hydroxylated (101) surface of α-cristobalite SiO<sub>2</sub>, 4.9 OH nm⁻², all single silanols, reaction O-SbCl2* + H2S → O-SbCl(SH)* + HCl (co-reactant's ligand exchange; following O-H* + SbCl3 → O-SbCl2* + HCl; the grafted Sb is bonded to one O of the surface), 1.63 nm² cell
functional: rev-vdW-DF2//r2SCAN+rVV10
remark: not checked against measurements
binding energy before reaction (negative if bound): -0.44 eV
reaction energy ΔE, separated reactants → separated products: 0.30 eV
energy change from the separated reactants to the separated products, at the energetically preferred site found: 0.19 eV
E(adsorbed products) − E(separated reactants), before desorption: 0.00 eV
desorption energy of the gaseous product: 0.31 eV

SiH2I adsorbed on Si-terminated CoSi2(111) precovered with 3.4 (EtCp) per nm², 1.49 nm² cell
functional: r2SCAN+rVV10//rev-vdW-DF2
remark: the same calculation in rev-vdW-DF2 missed its lab check on clean surfaces; the layer rearranges into a higher form than its reference, and a lower one may exist; the layer has a lower arrangement that the search missed
reaction energy to form it from the gases SiH<sub>4</sub>, HI and H<sub>2</sub>: -1.51 eV

Ni(CH3NC(CH3)NCH2)(Me-amd) adsorbed on Ni(111), Me-amd: N,N'-dimethylacetamidinate
functional: optB88-vdW//rev-vdW-DF2
remark: the same calculation in rev-vdW-DF2 missed its lab check
formation energy referenced to solid Ni and gas-phase CH<sub>4</sub>, NH<sub>3</sub> and H<sub>2</sub>: 7.19 eV

silicon interstitial in amorphous Ru<sub>50</sub>Ti<sub>50</sub>, relaxed from the largest voids, mean over sites
functional: DFT (r2SCAN)
remark: not checked against measurements; a learned potential made the glass; the glass settled further at some sites; some hops end in hardly any well
solution energy at the transition state of the lowest-barrier hop (bulk Si reference): -0.13 eV

reaction H<sub>2</sub>* → 2 H* on Al-terminated Al<sub>3</sub>Ti(110) precovered with 11.4 Cl per nm², 1.4 nm² cell
functional: harmonic transition-state theory on rev-vdW-DF2
remark: this method missed its lab check on clean surfaces' barriers; the layer has a lower arrangement that the search missed; the barrier may be far too high, as the path may not begin at the reactant's lowest pose; the surface itself rearranges; may include a further rebuilding of the surface; a lower path may have been missed; DFT didn't follow the whole path
log10 of the unblocked reaction probability per gas-surface encounter at 300 °C (no blocking by the layer): -7.2

gaseous Ta(NMe2), name: (dimethylamido)tantalum
functional: binary-encounter-Bethe (BEB) theory on G0W0 levels//ωB97X-D3(BJ)
remark: not checked against measurements
electron-impact ionisation rate coefficient for Maxwellian electrons at kT = 2 eV: 2.9e-15 m³/s
electron-impact ionisation rate coefficient for Maxwellian electrons at kT = 3 eV: 1.2e-14 m³/s
electron-impact ionisation rate coefficient for Maxwellian electrons at kT = 5 eV: 4.7e-14 m³/s
electron-impact ionisation rate coefficient for Maxwellian electrons at kT = 10 eV: 1.6e-13 m³/s

O_i point defect near the interface of a-HfO<sub>2</sub> on a-Al<sub>2</sub>O<sub>3</sub>, 1.7 Å into the amorphous Al2O3 from interface 1, bonded to 2 Al + 1 Hf at charge +2, bonded to 3 Al at charge -2
functional: hybrid DFT (HSE06)
remark: one site in one model; the defect moves or rebonds away from this site; its depth differs with its charge; this method missed its lab check
isotropic 17O hyperfine splitting constant of the atom bearing the most spin density, in the +1 charge state: -51.9 MHz

dimerized Si<sub>0.5</sub>Ge<sub>0.5</sub>(100) (2×1) with one H at each end of every dimer, after O adsorption at an areal density of 19.6 atoms per nm², 1.23 nm² cell
functional: HSE06//r2SCAN+rVV10
remark: a rebuilt layer, which a real surface needn't reach; one random arrangement of the alloy; r2SCAN+rVV10 missed its lab check on level shifts
E<sub>vac</sub>(modified) − E<sub>vac</sub>(unmodified), each relative to the potential deep in the slab: 0.48 eV

gaseous CHBr, name: bromomethylene
functional: binary-encounter-Bethe (BEB) theory on G0W0 levels//ωB97X-D3(BJ)
remark: this method missed its lab check; a ground state's spin is unsure
maximum total EI cross section: 6.64 Å²

ZnTe [F-43m], Sb on Zn's site, charge +1
functional: DFT (PBEsol)
remark: from a small supercell, whose images affect the defect strongly
interatomic separation r(Sb-Te) for the 4 Te atoms closest to Sb: 2.94 Å
harmonic antimony–tellurium stretch constant for the 4 closest tellurium atoms: 3.8 eV/Å²

sphalerite ZnSe, complex of a Se vacancy and a Se vacancy, in its lowest form at each charge
functional: DD-r2SCAN
remark: not checked against measurements
defect relaxation volume for q = 0: -22.4 Å³
(dE_f/dε_∥)_min over orientations, (001) biaxial strain, tension positive, q = 0: 61 meV/%
maximum dE_f/dε over defect orientations for biaxial tensile strain in the (001) plane, charge state 0: 109 meV/%
strain derivative of the defect formation energy for uniaxial stress along [110] (tensile strain positive), charge state 0, minimum over defect orientations: 18 meV/%
strain derivative of the defect formation energy for uniaxial stress along [110] (tensile strain positive), charge state 0, maximum over defect orientations: 81 meV/%

Ge(100)-(2×1):H (one H on each dimer atom) with 1.6 H per nm² replaced by F, 1.28 nm² cell
functional: r2SCAN+rVV10
remark: from a provisional projection
average back-bond ICOHP to Ge before surface modification (bonds that stay intact, surface Ge that receives 1 added F): -5.08 eV
post-modification mean ICOHP of surviving Ge-Ge back bonds at surface Ge bonded to 1 added F: -5.14 eV

the aqueous cleavage of the B-O bond of B(OH)2-OSi(OH)3 (a cluster model of borosilicate glass) by water, 1 further explicit water, in pure water, associative path
functional: ωB97M-V/C-PCM//B3LYP-D4
remark: this method missed its lab check; the change with temperature is unreliable
log10 of the pseudo-first-order Eyring rate constant per bond in s⁻¹ at 80 °C in pure water: -1.2
log10 of the pseudo-first-order Eyring rate constant per bond in s⁻¹ at 160 °C in pure water: -0.1

elementary step CH<sub>2</sub>CH(CH<sub>2</sub>)NH<sub>2</sub>* + * → CH<sub>2</sub>CH(CH<sub>2</sub>)NH* + H* on NiAl(100) with Al termination
functional: r2SCAN+rVV10//rev-vdW-DF2
remark: not checked against measurements
reaction energy relative to isolated adsorbed species, without coadsorbate interactions: -0.89 eV

short-circuited CoSi<sub>2</sub>/o-Hf<sub>0.5</sub>Zr<sub>0.5</sub>O<sub>2</sub>/CoSi<sub>2</sub> heterostructure (polar Pca2_1 phase, Si-terminated electrodes, all layers (001)-oriented), 8 cation planes thick, ordered alloy, fluorite-type CoSi2 strained to fit the film, abrupt single-domain model, polarization counted from cubic fluorite, with 1/2 H added for each outermost cation at its top interface, polarized toward the top interface, at the interface that the polarization points toward
functional: r2SCAN+rVV10
remark: not checked against measurements; the electrode is strained by up to 5.1%
H(film)–Si(electrode) contacts per unit interface area: 3.8 per nm²
closest H(film)···Si(electrode) contact: 1.59 Å
average contact length d<sub>avg</sub> from hydrogen in the film to silicon in the electrode: 1.59 Å
O(film)–Si(electrode) contacts per unit interface area: 7.6 per nm²
closest O(film)···Si(electrode) contact: 1.74 Å
average contact length d<sub>avg</sub> from oxygen in the film to silicon in the electrode: 1.74 Å

β-Si<sub>3</sub>N<sub>4</sub>(10-10) with surface densities of 4.5 nm⁻² for NH<sub>2</sub> and 4.5 nm⁻² for NH, band of the symmetric N-H stretch of hydrogen-bonded NH2 bonded to Si (6 modes per cell) at the reacting site before the step N-H* + HfCl4 → N-HfCl3* + HCl, 1.3 nm² cell
functional: r2SCAN+rVV10
remark: such values missed their lab check in r2SCAN+rVV10
harmonic band position averaged over modes with intensities as weights: 3420 cm^-1
harmonic frequency of the deuterated isotopologue (D replacing H): 2478 cm^-1

zinc blende GaAs [F-43m], Ga-vacancy-assisted migration of Ga-site Hf, path: the lowest for long-range travel, charge -2
functional: DFT (PBEsol)
diffusion barrier: 1.64 eV

Mo<sub>3</sub>Al [Pm-3n], vacancy-mediated migration of Ag, on Mo's site, paired with a vacancy of Mo, rich limits set by the pure elements or spontaneous vacancies, ignoring other compounds
functional: DFT (r2SCAN)
remark: this method missed its lab check; an upper bound; diffusion in real samples may be far faster
activation energy for diffusion including vacancy formation in the molybdenum-rich limit: 5.73 eV
activation energy for diffusion including vacancy formation in the aluminum-rich limit: 5.38 eV

Ta<sub>4</sub>N<sub>5</sub> [I4/m], substitutional Pt impurity at the Ta site
functional: RPBE on r2SCAN geometries
remark: not checked against measurements
dissolution energy of Pt with elemental bulk Pt and Ta as reference states: 4.98 eV

wurtzite AlN, complex of a substitutional Mg impurity at the Al site and a substitutional Mg impurity at the Al site, charge +1, spin 3/2, about C1 symmetry, nucleus: Mg with 4 N at 1.97 to 2.13 Å, part of the defect, 2.05 Å from the atom with the most spin
functional: DD-PBE0 on HSE06 geometries
²⁵Mg NQCC: -13.7 MHz
Voronoi spin population of the atom: 0.041 electrons

a bilayer of GaSe-type Ga2SeTe (Se-Ga-Ga-Te from the bottom) on ZrSe2 in AbC AbbA stacking, sites lettered from the bottom, anions in capitals, strained to a common lattice
functional: rev-vdW-DF2 with spin-orbit coupling
remark: not checked against measurements; rough, as the gap is nearly or fully closed
energy of the valence band top at the Gamma point measured from the vacuum level above: -4.664 eV
layer 1 contribution to the VBM (layers counted from the bottom): 0.00 %
layer 2 contribution to the VBM (layers counted from the bottom): 100 %
M-valley conduction band edge E<sub>c</sub> relative to the vacuum level on the upper side: -4.726 eV
layer-resolved CBM weight (layer 1, numbered bottom to top): 97 %
layer-resolved CBM weight (layer 2, numbered bottom to top): 3 %

amorphous Ga-Zn oxide (Ga:Zn = 5:1), O atom (bonded to 3 Ga; 2.67 Å from the defect) (the higher in coupling of 2 such) at an O vacancy holding two H (charge +2; as one H on metal and a hydroxyl; the missing O was bonded to 3 Ga; nearest metals Ga at 1.8 Å, Ga at 1.8 Å, Ga at 2.5 Å, Ga at 3.3 Å and Ga at 3.4 Å)
functional: DFT (r2SCAN)
remark: such values missed their lab check; a learned potential made the glass
oxygen-17 quadrupolar coupling C_Q: 5.66 MHz
quadrupolar asymmetry: 0.16

a-In-Ga-O (cation ratio In:Ga = 1:5), Ga atom (bonded to 4 O; 3.91 Å from the defect) at interstitial H (charge -1; as H on metal; nearest metals Ga at 1.5 Å, Ga at 2.3 Å, Ga at 2.9 Å, Ga at 3.3 Å and In at 3.4 Å)
functional: DFT (r2SCAN)
remark: such values missed their lab check; a learned potential made the glass; usually not the lowest form at this charge; the sign means little, as η is near 1
⁷¹Ga quadrupole coupling C_Q (eQV_zz/h): -17.3 MHz
quadrupolar asymmetry: 0.90

a-Ga-Zn-O (cation ratio Ga:Zn = 2:1), O atom (bonded to 3 Ga; 3.58 Å from the defect) at interstitial H (charge -1; as a hydroxyl; nearest metals Ga at 2.4 Å, Zn at 2.5 Å, Zn at 2.7 Å, Ga at 3.2 Å and Ga at 3.2 Å)
functional: DFT (r2SCAN)
remark: such values missed their lab check; a learned potential made the glass; metals trap two of the electrons
oxygen-17 quadrupolar coupling C_Q: 6.13 MHz
quadrupolar asymmetry: 0.21